{"compound": "beta-Si3N4", "space_group": "P63/m", "system": "started as P63", "method": "RPBE+D3", "remark": "doubtful: it includes the strain energy of another functional's geometry", "ΔE relative to I-43d [meV/atom]": -79.66}